Calculated properties

formula	space group	theory	shear elastic modulus [GPa]	Young's modulus [GPa]	Poisson's ratio	mass density [g cm⁻³]	bulk modulus B [GPa]	AU
La2O9Ti3	P-1	r2SCAN	39.1	107	0.36	5.07	127	1.6
P4SY5	I4/m	r2SCAN	65.8	160	0.21	4.42	92.4	0.41
Mg3Bi	Pm-3m	r2SCAN	13.8	37.3	0.36	4.88	43.0	0.48
Ca3Cu4Si2	C2/m	r2SCAN	26.9	70.0	0.30	4.08	57.5	1.2